First-principles data

1. Li2TiSe3 (space group Imm2): optB88-vdW E_f -1.17 eV/atom
2. PoTe3Se8 (space group C2): r²SCAN (remark: doubtful: it includes the strain energy of another functional's geometry) E_f -0.01 eV/atom
3. TiMoN2 (space group Pmmn): r2SCAN+rVV10 (remark: doubtful: it includes the strain energy of another functional's geometry) E_f -1.30 eV/atom
4. SrMgZn2H7F (space group Amm2): HSE E_f -0.43 eV/atom